Simulation summary

FeKF4 (P21/c) / r²SCAN+rVV10 / density: 3.38 g/cm3 / E_hull (compound itself excluded from the hull): 17 meV atom⁻¹ / energy of cohesion: 4.40 eV per atom
chalcopyrite GaLiSe2 / GGA-PBE / density: 4.05 g/cm3 / E_hull (compound itself excluded from the hull): -74 meV atom⁻¹ / energy of cohesion: 3.29 eV per atom; vs experimental value: GaLiSe2 (Pna21): density 4.24 g/cm³ (single crystal, calculated from X-ray cell)
RhTeBr (C2/m) / r²SCAN+rVV10 / density: 6.86 g/cm3 / energy of cohesion: 3.81 eV per atom
ZrLuNS (R3m) / GGA-PBE / density: 8.30 g/cm3 / E_hull (compound itself excluded from the hull): 28 meV atom⁻¹ / energy of cohesion: 6.42 eV per atom / DOS at E_F: 0.03 per eV per atom
Ba2Mn2BiSb3 (Imm2) / r²SCAN+rVV10 / density: 6.40 g/cm3 / energy of cohesion: 3.59 eV per atom
K7Si3C32F21 (P1) / r²SCAN+rVV10 / density: 2.26 g/cm3 / E_hull (compound itself excluded from the hull): 103 meV atom⁻¹
Cs3LiBS4 (C2/m) / r²SCAN / density: 2.94 g/cm3 / E_hull (compound itself excluded from the hull): 52 meV atom⁻¹ / energy of cohesion: 3.59 eV per atom
U3BaCs4O12 (Im-3) / r²SCAN / density: 7.08 g/cm3 / E_hull (compound itself excluded from the hull): 35 meV atom⁻¹ / energy of cohesion: 5.75 eV per atom
NaOH (C2/c) / GGA-PBE / density: 1.88 g/cm3 / E_hull (compound itself excluded from the hull): 21 meV atom⁻¹ / energy of cohesion: 3.46 eV per atom; vs experimental value: NaOH (Cmcm): density 2.03 g/cm³, cohesive energy 999.75 kJ/mol (enthalpy of atomisation at 298.15 K)
ZrP2S6 (R3) / r²SCAN / density: 2.53 g/cm3 / E_hull (compound itself excluded from the hull): 11 meV atom⁻¹ / energy of cohesion: 4.14 eV per atom
SrNaP (P-62m) / r²SCAN / density: 3.09 g/cm3 / E_hull (compound itself excluded from the hull): -81 meV atom⁻¹ / energy of cohesion: 3.07 eV per atom
LuNa3Br6 (P21/c) / GGA-PBE / density: 3.95 g/cm3 / E_hull (compound itself excluded from the hull): 16 meV atom⁻¹ / energy of cohesion: 3.25 eV per atom
Fe3MnSrAs3 (P4/nmm) / GGA-PBE / density: 6.66 g/cm3 / E_hull (compound itself excluded from the hull): 48 meV atom⁻¹ / energy of cohesion: 4.02 eV per atom / DOS at E_F: 0.81 per eV per atom
Ga2ZnNb (I-4m2) / r²SCAN / density: 7.92 g/cm3 / energy of cohesion: 3.67 eV per atom / DOS at E_F: 0.31 per eV per atom
RbTaN2 (I-42d) / r²SCAN / density: 6.23 g/cm3 / E_hull (compound itself excluded from the hull): -237 meV atom⁻¹ / energy of cohesion: 5.68 eV per atom
Cr2Mn3S6 (P-3m1) / r²SCAN+rVV10 / density: 3.99 g/cm3 / E_hull (compound itself excluded from the hull): 85 meV atom⁻¹ / energy of cohesion: 4.33 eV per atom
NbSCl3 (P2/c) / r²SCAN+rVV10 / density: 3.17 g/cm3 / E_hull (compound itself excluded from the hull): 17 meV atom⁻¹ / energy of cohesion: 4.19 eV per atom
VUC2 (Pnma) / r²SCAN+rVV10 / density: 11.01 g/cm3 / E_hull (compound itself excluded from the hull): -47 meV atom⁻¹ / energy of cohesion: 7.08 eV per atom / DOS at E_F: 0.78 per eV per atom
Ga3Ni5 (Cmmm) / GGA-PBE / density: 8.72 g/cm3 / E_hull (compound itself excluded from the hull): -2 meV atom⁻¹ / energy of cohesion: 4.32 eV per atom / DOS at E_F: 0.54 per eV per atom
Ba2CaUO6 (P21/c) / GGA-PBE / density: 6.44 g/cm3 / E_hull (compound itself excluded from the hull): -36 meV atom⁻¹ / energy of cohesion: 6.20 eV per atom
Ru4LuB4 (P42/nmc) / GGA-PBE / density: 9.91 g/cm3 / E_hull (compound itself excluded from the hull): 46 meV atom⁻¹ / energy of cohesion: 6.67 eV per atom / DOS at E_F: 0.66 per eV per atom; vs experimental value: Ru4LuB4 (I41/acd): density 10.03 g/cm³ (measured density)
AlBN2 (I-42d) / r²SCAN / density: 3.43 g/cm3 / E_hull (compound itself excluded from the hull): 275 meV atom⁻¹ / energy of cohesion: 6.07 eV per atom
CeLi2Si2 (I4/mmm) / GGA-PBE / density: 3.72 g/cm3 / E_hull (compound itself excluded from the hull): 21 meV atom⁻¹ / energy of cohesion: 3.80 eV per atom / DOS at E_F: 0.81 per eV per atom
CuBeScTe3 (R3m) / r²SCAN / density: 5.56 g/cm3 / E_hull (compound itself excluded from the hull): 40 meV atom⁻¹ / energy of cohesion: 3.82 eV per atom
HgCsCl3 (I4/mcm) / r²SCAN+rVV10 / density: 4.85 g/cm3 / E_hull (compound itself excluded from the hull): -8 meV atom⁻¹ / energy of cohesion: 2.59 eV per atom
ytterbium iron garnet (Fe5Yb3O12) / r²SCAN+U / density: 7.08 g/cm3 / E_hull (compound itself excluded from the hull): -1 meV atom⁻¹; vs experimental value: density 7.06 g/cm³ (garnet, X-ray density)
CeSrF6 (P21/m), without spin polarization / r²SCAN / density: 5.13 g/cm3 / energy of cohesion: 5.50 eV per atom
TaMoO4 (P21/c) / r²SCAN+U / density: 7.84 g/cm3
EuTiO4H (C2/m) / r²SCAN / density: 5.18 g/cm3 / E_hull (compound itself excluded from the hull): 36 meV atom⁻¹ / energy of cohesion: 5.75 eV per atom
MnCsF4 (P4/mmm) / r²SCAN+U / density: 4.35 g/cm3 / E_hull (compound itself excluded from the hull): 21 meV atom⁻¹
CoRuF8 (P-1) / r²SCAN / density: 3.98 g/cm3 / E_hull (compound itself excluded from the hull): 36 meV atom⁻¹ / energy of cohesion: 3.79 eV per atom
Cr3O8 (P-3) / r²SCAN+U / density: 3.09 g/cm3 / E_hull (compound itself excluded from the hull): 78 meV atom⁻¹